With HSE06 on r²SCAN+rVV10 geometries, we obtain for a parallel bilayer of WSe2 in AbA BcB stacking (sites lettered from the bottom, anions in capitals) (remark: not checked against measurements) an energy separation of the two uppermost valence bands at the K point of 51 meV and a ΔV (electrostatic potential averaged over atomic sites, top layer − bottom layer) of -43.7 mV.